Crystal, Symmetry, Case, Functional, Remark, Result
"methylated amorphous SiO2 (a model of SiOCH), with 2.8 Si-CH3 and 1.4 OH per nm², carrying the product of O-H* + Mo(NtBu)2(NMe2)2 → O-Mo(NtBu)2(NMe2)* + HNMe2", -, "reaction Mo(NtBu)2(NMe2)* + H2 → MoH(NtBu)2* + HNMe2, 1.45 nm² cell, gas at 10 Pa", transition-state theory on r2SCAN+rVV10, not checked against measurements; one patch of a glass that a learned potential made; the reference surface relaxed to a lower form; the slab may have a lower form, "Ea(from adsorbed state, 250 °C) in the Arrhenius rate law 1.26 eV; log10 of the first-order pre-exponential factor for reaction of the adsorbed species in s⁻¹ at 250 °C 10.5; log10 k_fwd (k_fwd in s⁻¹, adsorbed reactant) at 250 °C -1.6; log10 of the backward rate constant (s⁻¹) at 250 °C -0.2; Arrhenius activation energy for product desorption into the gas phase at 250 °C 1.00 eV; log10 of the pre-exponential factor for product desorption in s⁻¹ at 250 °C 17.5"
gaseous Rh(CO)2(NO), -, name: dicarbonyl(nitrosyl)rhodium, binary-encounter-Bethe (BEB) theory on Hartree-Fock orbitals with an ωB97M-V threshold, not checked against measurements; Hartree-Fock's electronic state may differ from DFT's, electron-impact TICS at 70 eV 12.5 Å²; electron-impact TICS at 100 eV 12.8 Å²; electron-impact TICS at 200 eV 11.1 Å²; electron-impact TICS at 500 eV 6.97 Å²; electron-impact TICS at 1000 eV 4.35 Å²
gaseous TaPhF4, -, name: tetrafluoro(phenyl)tantalum, ωB97M-V without VV10//ωB97X-D3(BJ), not checked against measurements, average static electronic dipole polarizability 16.7 Å3
gas-phase reaction AlCp3 + H2O → AlCp2(OH) + CpH, -, -, transition-state theory on PBE0-D3(BJ), not checked against measurements; the reactants first form a complex; the barrier from the reactants' complex may be much higher, "log10(k_obs/s⁻¹) under pseudo-first-order conditions, 100 Pa co-reactant, 200 °C 4.8; log10(k_obs/s⁻¹) under pseudo-first-order conditions, 100 Pa co-reactant, 300 °C 4.2; log10(k_obs/s⁻¹) under pseudo-first-order conditions, 100 Pa co-reactant, 400 °C 3.8"
β-Si3N4(0001) termination carrying 6.0 NH2 + 6.0 NH per nm², -, "C atom (in C2H7GaN; bonded to 2 H, C and Ga) of the adsorbed product of the step N-GaEt2* + NH3 → N-GaEt(NH2)* + C2H6 (earlier: GaEt3 binds at N-H and loses Et as C2H6), surface coverage 0.67 nm⁻²", HSE06 ΔSCF on r2SCAN+rVV10 geometries, "its lab check passed, but had no case like this; the product may have lower forms", "C 1s core ionization energy (relative to the vacuum level of the surface with no adsorbate, calibrated using one experimental peak) 287.97 eV"
single Ru adatom at an A step (square microfacet) of Ru(0001) whose edge carries Ti in every third site, -, -, RPBE, "the same calculation in r2SCAN+rVV10 missed its lab check on metal adatoms; the adatom is metastable, as it's lower once it enters or rearranges the surface; the added element's arrangement is assumed", "E_ads at the step foot (vs. free atom, negative = bound) -5.761 eV"
"amorphous WO3, OH coverage 4.1 nm⁻² (native WOx model)", -, "reaction SiMe3(NMe2) → SiMe3* + NMe2* (SiMe3(NMe2) = (dimethylamino)trimethylsilane), lateral cell area 1.46 nm², under 10 Pa of gas", transition-state theory on r2SCAN+rVV10, "this method missed its lab check on sticking probabilities; one patch of a glass that a learned potential made; the product can fall back, so it assumes a further step that takes 1 s; with estimated vibrations", "log10 of the net rate per site in s⁻¹ at 150 °C, ignoring competing reactions -3.9; log10 of the net rate per site in s⁻¹ at 250 °C, ignoring competing reactions -4.1; log10 of the net rate per site in s⁻¹ at 350 °C, ignoring competing reactions -5.6; log10 of the net rate per site in s⁻¹ at 450 °C, ignoring competing reactions -6.8"
(2×1)-reconstructed Si(001) slab with the remaining surface sites capped by H atoms, -, "reaction F* + H* → HF(g) (recombinative desorption) at the two atoms of one dimer (Si-F and Ge-H), 2.36 nm² surface cell", HSE06-D3(BJ)//r2SCAN+rVV10 with a ωB97M-V cluster correction, not checked against measurements, "energy of the separated products relative to the initial state 2.90 eV; reaction energy (to the adsorbed products, before desorption) 2.55 eV; E_des of the gas-phase product 0.34 eV"
conversion of adsorbed NH3 and adsorbed oxygen into adsorbed NH2 and adsorbed OH on Ni/Si-terminated NiSi(111), -, -, rev-vdW-DF2, -, "N-H bond length in the transition state (breaking bond) 1.28 angstrom; forming H-O bond distance at the TS 1.25 angstrom; magnitude of the TS imaginary frequency with the slab atoms held fixed 883 1/cm; Q_ads^TS (Bader, net) -1.47 e; zero-point energy correction to the forward activation energy -0.13 eV"
aluminium nitride, P63mc, "B4 structure, fully relaxed (pure) shear in the (10-10)[-12-10] system", RPBE, not checked against measurements, engineering shear strain γm corresponding to the stress maximum 23.1 %
gas-phase dissociation IrCp(C2H4)(CO) → IrCp(CO) + C2H4, -, -, r2SCAN-D4//ωB97X-D3(BJ), not checked against measurements; a ground state's spin is unsure, dissociation energy at 0 K 2.63 eV
4H-carborundum, -, "carbon vacancy complexed with a boron substitutional on silicon, 4H host, complex of charge -1 spanning the C site (4 Si atoms 1.88–1.90 Å away) and the Si site (4 C atoms 1.88–1.89 Å away)", r²SCAN, such values missed their lab check, "carbon 1s initial-state core-level shift (CLS) in binding energy with respect to the pristine crystal, for the one atom with the lower value among 2 inequivalent types 2.1 Å from the center of the defect -0.14 eV; carbon 1s initial-state chemical shift in binding energy, referenced to the perfect lattice and averaged over the 2 atoms in the higher-valued of 2 distinct sets lying 2.1 Å from the centre of the defect -0.07 eV; initial-state C 1s core-level binding energy shift relative to the pristine crystal for an atom 3.0 Å from the defect center -0.43 eV; carbon 1s initial-state core-level shift (CLS) in binding energy with respect to the pristine crystal, for the one atom with the lower value among 2 inequivalent types 3.2 Å from the center of the defect -0.23 eV; C 1s BE shift vs. defect-free bulk in the initial-state approximation (single atom 3.2 Å from the defect centre, higher-valued of 2 environments at this distance) -0.02 eV; initial-state C 1s core-level binding energy shift relative to the pristine crystal for an atom 3.3 Å from the defect center -0.48 eV"
a-Al2O3/a-InGaZnO4 stack, -, O atom (bonded to 3 Al at 1.78 to 1.84 Å; 2.4 Å from the defect's centre; 5.3 Å into the amorphous Al2O3 from the interface) at an O vacancy (charge 0; 5.1 Å into the amorphous Al2O3 from the interface) in a stack, PBEsol ΔSCF on HSE06 geometries, atoms' shifts narrowly missed their lab check; one small model of the interface; the band offset between the layers probably has the wrong sign, O 1s core-level shift with respect to the mean binding energy in the interior of a-InGaZnO4 without the defect 0.60 eV; initial-state contribution to the O 1s core-level shift relative to the mean line position inside defect-free amorphous InGaZnO4 -0.46 eV; final-state contribution to the O 1s core-level shift relative to the mean line inside defect-free amorphous InGaZnO4 1.06 eV
aqueous complexation reaction [Au(H2O)4]3+ + C6H5N3 = [Au(C6H5N3)(H2O)3]3+ + H2O, -, "ligand, in any protonation state: benzotriazole", ωB97M-V/SMD//B3LYP-D4 with no outer waters, this method missed its lab check; the method's mean absolute error on like measurements is 8.1 log units, decadic logarithm of the complexation constant at 25 °C 12.2; ΔG°_rxn(25 °C) -69.6 kJ mol⁻¹
IGZO, R3m, "magnesium substitutional on gallium, modeled as ordered, 1 x 10^20 defects per cm^3 of charge -1, ignoring phonon scattering by free carriers, mean over all directions", HSE06 (partly with r2SCAN force constants) + T-matrix and Boltzmann transport, "the same calculation in r2SCAN missed its lab check on dopants that give free carriers; the defect's scattering is probably a little low; the real, disordered material conducts heat much less well", "lattice thermal conductivity (T = 300 K, boundary mean free path Λb = 20 nm) 5.61 W/m-K; lattice thermal conductivity (T = 300 K, boundary mean free path Λb = 100 nm) 10.2 W/m-K; lattice thermal conductivity (T = 300 K, boundary mean free path Λb = 1000 nm) 17.4 W/m-K"
reaction SiF* → F* + Si* on Si-terminated hexagonal MoSi2(10-11), -, -, optB88-vdW//rev-vdW-DF2, not checked against measurements, reaction energy with each species adsorbed separately 0.07 eV
free-standing (001) slab of polar orthorhombic (Pca21) Hf0.5Zr0.5O2 with 6 cation layers, -, "after uptake of 2 H2O on each of the two surfaces of a 26 Å² cell, polar axis [001], Hf and Zr occupying alternate planes, face polarity assigned from the original cut", LDA on r2SCAN+rVV10 geometries, "not checked against measurements; the film left that phase as it relaxed, and what it became depends on the search; sensitive to the arrangement of H", vacuum level of the positively polarized surface relative to the negatively polarized surface 0.00 eV
c-elemental silicon, -, "oxygen in an interstitial position complexed with a zinc substitutional, 0 charge state, C_2v configuration", r²SCAN, -, "average O–Si bond length (2 bonds of the defect O, 64-site supercell, single k-point) 1.725 angstrom; total spin moment m_spin 0 μ_B"
B4 zinc(II) oxide, -, "zinc vacancy complexed with a fluorine substitutional on oxygen, charge +1, spin 1, about Cs symmetry, nucleus: Zn with 4 O at 1.94 to 2.01 Å, 2.01 Å from the atom with the most spin, mean of 2 alike, the lower in isotropic coupling's size of 2 such", HSE06, the isotropic part lacks core polarization, zinc-67 hyperfine interaction along the principal axis of weakest coupling -7.13 MHz; ⁶⁷Zn HFC tensor eigenvalue of intermediate magnitude -10.5 MHz; largest-magnitude principal value of the ⁶⁷Zn hyperfine tensor -10.7 MHz
tungsten disulphide, -, "PKA on the S sublattice, 2H polytype, bonded to 3 W, 150-atom cell at 0 K, at r2SCAN+rVV10's lattice, kicked about 3° off the line of one of its bonds, towards that neighbour, 3° from pointing at a bonded neighbour, 47° from the c axis, on a line that passes 0.1 Å from the W atom 2.4 Å ahead", r2SCAN molecular dynamics, -, peak kinetic energy of any non-PKA atom (6.91 eV recoil) 2.3 eV; peak kinetic energy of any non-PKA atom (9.95 eV recoil) 3.5 eV; peak kinetic energy of any non-PKA atom (14.3 eV recoil) 5.2 eV; peak kinetic energy of any non-PKA atom (15.7 eV recoil) 5.8 eV; peak kinetic energy of any non-PKA atom (17.2 eV recoil) 6.5 eV
aqueous [RuOF4(OH)]⁻ ion, -, "oct., spin mult. 1", ωB97M-V/SMD//B3LYP-D4 with no outer waters, -, intrinsic atomic orbital (IAO) charge of the Ru atom 2.04 e; IAO atomic charge averaged over the F ligands -0.62 e; OH ligand charge (IAO) -0.31 e; intrinsic atomic orbital (IAO) partial charge of the oxo ligand -0.26 e; intrinsic atomic orbital (IAO) charge of the most positive hydrogen 0.413 e
attack of HF(aq) that breaks the Si–N bond of Si(NH2)3-NH2 (a cluster representing silicon nitride), -, "3 added explicit waters, c(etchant) = 1 mol/L, along the associative path", r2SCAN-D4/SMD//B3LYP-D4, this method missed its lab check, "free energy of the pre-reaction complex with respect to the isolated reactants at 25 °C -9.1 kJ mol⁻¹; first transition-state free energy referenced to the reactants at infinite separation (silicon–fluorine bond formation, 25 °C) 3.0 kJ mol⁻¹; ΔGIM relative to the sum of the isolated reactants (adduct intermediate, T = 25 °C) -55.0 kJ mol⁻¹; Gibbs free energy of TS2 (Si–N bond cleavage) relative to the separated reactants at 25 °C -34.2 kJ mol⁻¹; free energy of the product complex with respect to the isolated reactants at 25 °C -105.3 kJ mol⁻¹"
"anatase TiO2 (001) (bulk I41/amd, free-standing slab, 6 cation layers)", -, "2×2 cell, with 3 × (O replaced by 2 F) on each face per 57 Å² cell", r2SCAN+rVV10, not checked against measurements, "distance between cation planes 1 and 2, counting inward from the surface (average of top and bottom faces) 2.395 angstrom; distance between cation planes 2 and 3, counting inward from the surface (average of top and bottom faces) 2.376 angstrom; distance between cation planes 3 and 4, counting inward from the surface (average of top and bottom faces) 2.383 angstrom"
gas-phase reaction Al(C2H5)Cl2 → Al(C2H5)Cl + Cl, -, -, a collision-limit estimate on ωB97M(2)//PBE0-D3(BJ) with Lindemann falloff, not checked against measurements, "log10(k_max / s⁻¹) at 300 °C in 100 Pa N2, with k_max an upper bound on the rate constant -28.1"
bare Mo(110), -, "Mo(CO)6 adsorbed on a full inhibitor layer of butylamine (bound by BuNH2 → C4H10N* + ½ H2; 5.9 per nm²), 1.54 nm² cell, gas at 10 Pa", transition-state theory on optB88-vdW//r2SCAN+rVV10, not checked against measurements; with estimated vibrations, "log10 of the equilibrium fractional coverage of the molecular (non-dissociated) precursor state at 250 °C, ignoring its reactions -8.6"
"(1,3-cyclohexadiene)(methylcyclopentadienyl)iridium adsorbed on bare Ir(111)", -, "not dissociated, surface concentration 0.98E14 cm-2", vdW-DF2, "partly dissociated, with a bond stretched by over 18%", shortest bond length between adsorbate Ir and surface Ir 2.66 angstrom
CH3C(CH2)NC(CH3)NC(CH2)CH3 adsorbed on δ-Ni2Si(100) (b < a < c setting) with Ni termination, -, -, RPBE//rev-vdW-DF2, the same calculation in rev-vdW-DF2 missed its lab check, "formation energy referenced to gas-phase CH4, NH3 and H2 9.78 eV"
R3m InGaZnO4 with 11.1% of the Zn atoms replaced by Ti (1.4×10²¹ cm⁻³), -, "gallium and zinc occupying different crystal layers, neutral dopant superlattice, r2SCAN cell parameters of the undoped host, SOC excluded", LAK on r2SCAN geometries, not checked against measurements, mean energy of the lowest majority-spin Ti d level in the conduction band (above the valence band edge) 3.42 eV; bottom of the lowest majority-spin Ti d level in the conduction band (above the valence band edge) 3.40 eV; top of the lowest majority-spin Ti d level in the conduction band (above the valence band edge) 3.43 eV; electron filling of the lowest-lying majority-spin titanium d level within the conduction band 88 %; share on Ti of the lowest majority-spin Ti d level in the conduction band 85 %
gas-phase DEA reaction HfFCl + e⁻ → HfF⁻ + Cl, -, -, r2SCAN-D4//ωB97X-D3(BJ), not checked against measurements, thermochemical threshold at 0 K 4.91 eV
adsorbed HCO on the Si-terminated (011) surface of MnP-type RhSi (axis convention b < a < c), -, -, r2SCAN+rVV10//rev-vdW-DF2, the same calculation in rev-vdW-DF2 missed its lab check, "formation energy referenced to gas-phase CH4, H2O and H2 1.56 eV"
single Ag atom on unsupported monolayer hexagonal BN with one B vacancy at 6% equibiaxial tensile strain, -, at the relaxed adatom position, r2SCAN+rVV10, -, Bader partial charge of silver 0.80 e; atomic moment of silver by Hirshfeld analysis 0.53 μ_B; total magnetization 2 μ_B; r_min(Ag–N) 2.06 angstrom
monoclinic ZrO2, P21/c, "Co on Zr's site, net spin 5 μB at charge 0 and 4 μB at charge -1", HISS, "the host also self-traps holes; such barriers missed their lab check, and real ones can be far lower", "ΔEb for hole capture, q = -1 (classical, from potential energy curves along the configuration coordinate) 0.00 eV; Marcus barrier for hole capture in charge state -1 0.00 eV"